Calculated properties

Compound  Symmetry  Case  Theory  dNN(Au) in the bulk [Å]  Löwdin charge of Au in the bulk [e]
W (tungsten)  Im3̄m, no. 229  Au_W at the 71° mixed 1/2⟨111⟩ dislocation, dislocation with b = 1/2⟨111⟩ lying along ⟨111⟩ in the (110) slip plane, defect–image distance 8.2 Å along the line  GGA-PBEsol  2.77  0.66